1. gas-phase dissociative ionization e⁻ + ReO(NMe2) → ReO⁺ + NMe2 + 2 e⁻: PBE0-D3(BJ)//ωB97X-D3(BJ) (remark: not checked against measurements; a ground state's spin is unsure) thermodynamic threshold (T = 0 K) 12.28 eV
2. gas-phase conversion of TiF₄ to Ti(SiH₃)F₃ via silylation by Si₂H₆ with release of SiH₃F: PW6B95-D3(BJ)//ωB97X-D3(BJ) (remark: not checked against measurements) 298 K reaction enthalpy 64.0 kJ/mol
3. O_i defect in amorphous In-Ga-Zn oxide, cation ratio In:Ga:Zn = 3:1:2, at a site where it rests at charge 0 as a peroxide ion, with O bonded to Ga at 1.86 Å, In at 2.27 Å, and O bonded to Zn at 2.02 Å, In at 2.32 Å, Fermi level at the conduction band minimum, against ½O2: HISS (remark: a learned potential made the glass; not checked against measurements, and a related check on crystals missed; a single hole may be bound too weakly; one site in one model) defect formation energy, q = -1 0.27 eV
4. elementary step CCC* → C2* + C* on the Ru/Si-terminated (110) surface of RuSi in the CsCl structure: rev-vdW-DF2 (remark: this method missed its lab check; the barrier may be too low, as DFT didn't follow the whole path) reaction barrier measured from the adsorbed reactant 1.81 eV